r2SCAN+SOC run on Au₅Cu₃ (I4mm, tetragonal), under 8 GPa finished: computed E_g = 0.00 eV
DFT-HSE06 run on Ba₂SrCu₃As₃ (R32, rhombohedral), uniaxial strain ∥ [112̄0]: -0.5% (remark: doubtful) finished: computed E_g = 0.33 eV